Zr₂N₂Te [Immm, #71] by PET-OMat-S (machine-learned potential) => volume 19.8 Å^3/atom
Ni₃Nb₂S₈ (nickel niobium sulfide) [P3̄m1, #164] by rVV10 (remark: not the ground state) => volume 20.1 Å^3/atom